Simulation summary

monoclinic GaK₃O₈P₂ in C2/m; GGA-PBEsol; G_VRH 38.89 GPa; VRH-averaged elastic modulus E 99.36 GPa; Poisson's ratio from the Hill-averaged bulk and shear moduli 0.277; polycrystalline P-wave velocity 6.079 km s⁻¹; transverse elastic wave velocity in the polycrystal 3.374 km s⁻¹
B2 AlRu in Pm3̄m, -1% biaxial strain in the (110) plane; r²SCAN; electron-phonon coupling constant λ 0.376; electron MFP at 300 K 9.166 nm